Simulation summary

[r2SCAN on r2SCAN+rVV10 geometries] pristine rhodium (111) substrate, N atom (in C2H6N; bonded to 2 C, and to 2 Rh of the surface) of the adsorbed product of the step SiMe3* → SiMe2* + Me* (earlier: SiMe3(NMe2) dissociates at its bond to NMe2), adsorbate coverage of 1.01 per nm² (remark: the product may have lower forms): Bader charge of N (ground state) = -1.00 e, Bader charge of N (with the core hole, counting its charge) = -1.10 e, adsorbate's gain of Bader electrons with the core hole (which overstates the charge transfer) = 0.78
[r2SCAN on r2SCAN+rVV10 geometries] AlN (10-10) face with all top aluminum sites singly occupied by NH2 and all top nitrogen sites singly occupied by hydrogen, surface N atom (bonded to 3 H and Al; donating an H bond to N, donating an H bond to O; 0.1 Å above the adsorbate-free surface's top heavy atom) beside reacted acetic acid (split into C2H3O2 (with no bond to the surface) and H (on N)), adsorbate coverage of 1.08 per nm² (remark: other products may be lower): Bader charge of N (ground state) = -1.53 e, Bader charge of N (with the core hole, counting its charge) = -1.43 e
[r2SCAN on r2SCAN+rVV10 geometries] amorphous Ta2O5 with 4.7 OH per nm², N atom (in C8H19N2Ta; bonded to 2 C and Ta) of the adsorbed product of the step O-H* + O-Ta(NtBu)(NEt2)2* → (O)2Ta(NtBu)(NEt2)* + HNEt2 (earlier: Ta(NtBu)(NEt2)3 binds at O-H and loses NEt2 as HNEt2), coverage 0.79 per nm² (remark: one small patch, and a learned potential made the glass; the surface is metastable, as it has a lower form; the product may have lower forms): Bader charge of N (ground state) = -1.25 e, Bader charge of N (with the core hole, counting its charge) = -1.17 e, adsorbate's gain of Bader electrons with the core hole (which overstates the charge transfer) = 0.21
[r2SCAN on r2SCAN+rVV10 geometries] NH-terminated TiN(111) (1 ML of NH on the sites of the next N layer), surface N atom (bonded to 3 Ti, and to Si of the adsorbate; level with the adsorbate-free surface's top heavy atom) beside the adsorbed product of the step N-H* + SiH3(NiPr2) → N-SiH3* + HNiPr2, adsorbate coverage of 1.08 per nm² (remark: an idealized termination; the product may have lower forms): Bader charge of N (ground state) = -1.87 e, Bader charge of N (with the core hole, counting its charge) = -1.54 e
[r2SCAN on r2SCAN+rVV10 geometries] bare GaN(10-10), N atom (bonded to 2 C, and to Ga of the surface) of intact adsorbed pyridine, coverage 1.01 per nm²: Bader charge of N (ground state) = -1.37 e